{"compound": "rhombohedral MgZnSSe", "space_group": "R3m", "method": "GGA-PBEsol", "remark": "without LO-TO splitting", "highest Γ-point phonon frequency [cm-1]": 380}